Simulation summary

formula	symmetry	method	computed lowest direct band-gap energy E$_{dir}$ [eV]
indium gallium selenide InGa$_{3}$Se$_{4}$	Cm	RPBE+D3	0.689